Computed values

Compound & System & Theory & Remark & Result \\
\hline
non-crystalline InGaZnO₄ & O atom (bonded to 1 Ga and 2 Zn; 2.96 Å from the defect) at an O vacancy holding one H (charge -1; as H on metal; the missing O was bonded to 3 In and 1 Zn; nearest metals Zn at 1.6 Å, In at 1.9 Å, In at 2.4 Å, In at 2.4 Å and Ga at 3.5 Å) & DFT-r2SCAN & not checked against measurements; a learned potential made the glass; metals trap two of the electrons, and in HSE06 such forms are almost never as stable as charge +1; without the cell's charged background, about 0.2 eV higher per unit of positive charge; with the core hole its sign may differ & initial-state oxygen 1s core-electron binding energy minus its mean value in the film without defects 0.17 eV; O 1s BE shift (initial state only, same atom, defective minus pristine) -0.20 eV \\
*CH₂C(O)CC(C)O → *CHC(O)CC(C)O + *H over Mo(321) & - & rev-vdW-DF2 & - & breaking C-H bond distance at the TS 1.54 Å; ν_imag of the transition state (magnitude, slab frozen) 1066 1/cm; net adsorbate charge at the transition state from Bader analysis -3.18 e; ZPE correction to E_a,fwd -0.13 eV \\
gaseous Sn(SiH3)3 & name: tris(silyl)tin & ωB97M-V//ωB97X-D3(BJ) & - & cation relaxation energy (E_relaxed − E_neutral geometry) -0.65 eV; energy change on structural relaxation of the anion after vertical electron attachment -0.79 eV \\
tetragonal (P42/nmc) ZrO₂ doped with 12.5 at.% Ce (cation basis) & clamped to the polar phase's (001) plane at +2% biaxial strain, in its own lowest orientation, one quasi-random Zr28Ce4O64 cell & DFT-r2SCAN & not checked against measurements; the tetragonal cell is distorted, and is tetragonal only on average & pseudocubic lattice parameter, shortest axis 5.190 Å; intermediate pseudocubic lattice constant 5.226 Å; max(a_pc, b_pc, c_pc) 5.429 Å \\
gaseous SiHCl3 & - & PBE0-D3(BJ) & - & electric dipole moment 0.80 D; highest occupied molecular orbital energy -9.41 eV; computed ΔE_HOMO-LUMO 8.99 eV; ZPE 37.0 kJ mol⁻¹; standard molar entropy at 298 K 315 J/(mol K) \\
the gas-phase reaction HfBr4 + H2S → HfBr3(SH) + HBr & - & transition-state theory on PBE0-D3(BJ) & not checked against measurements; the saddle lies below the separated products; the barrier from the reactants' complex may be much higher & log10 of the pseudo-first-order rate constant in s⁻¹ at 100 Pa of co-reactant and 200 °C -3.0; log10 of the pseudo-first-order rate constant in s⁻¹ at 100 Pa of co-reactant and 300 °C -1.9; log10 of the pseudo-first-order rate constant in s⁻¹ at 100 Pa of co-reactant and 400 °C -1.1 \\
an O vacancy near the interface of amorphous Al2O3 on bixbyite In2O3(001) & 2.5 Å into the bixbyite In2O3 from interface 2, total charge +1, reaction: H in the O vacancy → the vacancy + H on a nearby anion & r2SCAN + transition-state theory with a kT/h prefactor & one path at one site in one model; not checked against measurements & common logarithm of the forward rate coefficient in s⁻¹, with zero-point correction, at 125 °C -8.5; common logarithm of the forward rate coefficient in s⁻¹, with zero-point correction, at 400 °C 0.5 \\
gaseous SeO2Cl & name: chlorodioxoselenium & ωB97M-V//ωB97X-D3(BJ) & spin-contaminated & proportion of O 2p character in the vertically ionised molecular orbital 63 %; proportion of Cl 3p character in the vertically ionised molecular orbital 14 %; proportion of Se 4p character in the vertically ionised molecular orbital 10 %; proportion of Se 4s character in the vertically ionised molecular orbital 10 %; r_rms of the orbital vacated on vertical ionisation 1.7 Å \\
alpha-quartz SiO₂ & C_O-C_O complex, charge 0, atom: Si with 3 O at 1.60 to 1.63 Å and 1 C at 1.86 Å, 1.9 Å from the defect & PBEsol ΔSCF on r2SCAN geometries & such values missed their lab check; the frozen core may make Si's shifts 10 to 20% too large & binding-energy shift of the Si 2p photoemission peak from its position in the defect-free material -0.80 eV \\
gaseous GaMe(NEt2)⁻ & singlet, anion of: (diethylamido)(methyl)gallium & ωB97X-D3(BJ) & - & center–ligand internuclear distance R(Ga–C) 2.096 Å; Ga–N distance 1.955 Å; ∠C–Ga–N 98 deg \\
polar orthorhombic (Pca21) HfO2 with Y on 6.25% of the cation sites and compensating vacancies on 1.56% of the O sites & (001) film at -3% biaxial strain, one quasi-random Hf30Y2O63 cell, single domain, axis 1 the long one and 3 along the polarization as counted from fluorite & DFT-r2SCAN & not checked against measurements & elastic stiffness C44 96 GPa; elastic stiffness C55 98 GPa; elastic stiffness C66 146 GPa \\
bare W(110) & reaction Mo(CO)6 → Mo(CO)5* + CO* at a full inhibitor layer of 1-hexyne (bound by BuCCH → C6H9* + ½ H2; 5.4 per nm²), less one molecule per cell,, 1.48 nm² cell, gas at 10 Pa & transition-state theory on rev-vdW-DF2//r2SCAN+rVV10 & not checked against measurements; a structure isn't fully relaxed; an upper limit; from a constrained structure, not a true saddle; its electronic state is in doubt; other bonds change too; the top may be a constrained point on the way into the layer; the true top may be higher; with estimated vibrations & Arrhenius parameter E_a for the rate constant from the adsorbed state at 250 °C 1.98 eV; log10 of the rate constant from the adsorbed state in s⁻¹ at 250 °C -9.1 \\